The H_i–S_Cu defect pair in copper (Cu) [No. 225] (108-site supercell, pair separation 4.00 Å, 1 common host neighbor, H coordinated by 6 Cu) was studied in RPBE on rescaled r2SCAN geometries (remark: not checked against measurements), where its E_b (positive if bound) equals -0.017 eV.
The H-N pair (interstitial H and interstitial N) in Al [Fm-3m] (108-site supercell, 3.36 Å apart, sharing no host neighbours, H beside 4 Al, N beside 4 Al) was studied in PBEsol on rescaled r2SCAN geometries (remark: not checked against measurements; takes r2SCAN's k-mesh correction, which is too large for this functional), where its E_b (positive if bound) equals 0.024 eV.